Computed values

Crystal; Case; Functional; Remark; Result
freestanding corundum-type Al₂O₃ (α phase, R-3c) nanosheet with (01-12) faces and a thickness of 8 cation layers; Miller indices w.r.t. a = 4.8, b = 4.8, c = 13.0 Å, 2 by 2 supercell, clean, 1 V_O and 2 Mg_Al per 97 Å², subsurface dopants (cation layer 2); r2SCAN+rVV10; "not checked against measurements; includes a move of the O vacancy to the surface"; "average bond-vector distortion on doping, cation layer 1 counted from the dopant side 0.26 Å; average bond-vector distortion on doping, cation layer 2 counted from the dopant side 0.18 Å; average bond-vector distortion on doping, cation layer 3 counted from the dopant side 0.05 Å; average bond-vector distortion on doping, cation layer 4 counted from the dopant side 0.03 Å; average bond-vector distortion on doping, cation layer 5 counted from the dopant side 0.01 Å; average bond-vector distortion on doping, cation layer 6 counted from the dopant side 0.00 Å"
a free-standing (001) film of 6 cation layers cut from polar orthorhombic (Pca21) Hf0.5Zr0.5O2; polar axis c, Hf and Zr in alternate planes, 1×2 cell, with 2 × (OH⁻ added on the positive face and H⁺ added on the negative face), doped with 1 Y for Hf and 1 interstitial H per 53 Å² cell, dopants in the outermost cation layer at the polarization's negative face; r2SCAN+rVV10; not checked against measurements; "average bond-vector distortion on doping, cation layer 1 counted from the P⁺ face 0.00 Å; average bond-vector distortion on doping, cation layer 2 counted from the P⁺ face 0.00 Å; average bond-vector distortion on doping, cation layer 3 counted from the P⁺ face 0.02 Å; average bond-vector distortion on doping, cation layer 4 counted from the P⁺ face 0.04 Å; average bond-vector distortion on doping, cation layer 5 counted from the P⁺ face 0.16 Å; average bond-vector distortion on doping, cation layer 6 counted from the P⁺ face 0.24 Å"